First-principles data

At the r2SCAN+rVV10 level, hexafluoroacetylacetone (enol) adsorbed on dried amorphous SiO2, with strained, exposed Si and 1.4 free OH per nm² (molecular adsorption, coverage 0.69 nm⁻²) (remark: one small patch, and a learned potential made the glass; the surface is metastable, as it has a lower form; at best metastable, as a reacted form is lower in r2SCAN+rVV10) shows a surface deformation energy of 0.03 eV, an adsorbate strain energy (distortion/interaction analysis) of 0.03 eV, an E_int between the deformed adsorbate and surface of -0.99 eV and a nonlocal dispersion contribution to the adsorption energy of -0.56 eV.

According to r2SCAN+rVV10, SiMe3(NHSiMe3) adsorbed on Si(100)-(2×1), with one OH and one H on each dimer, and every OH on the same side of the row (coverage 0.85 per nm², intact) has a surface deformation energy of 0.09 eV, an adsorbate strain energy (distortion/interaction analysis) of 0.06 eV, an E_int between the deformed adsorbate and surface of -0.99 eV and a nonlocal dispersion contribution to the adsorption energy of -0.44 eV.